DFT results

Rb2PtF6 (space group P-3m1) | HSE06 hybrid DFT | calculated E$_{gap}$: 4.93 eV
Na2PdCl5 (space group P-1) | r2SCAN meta-GGA | V/N: 24.6 Å³ per atom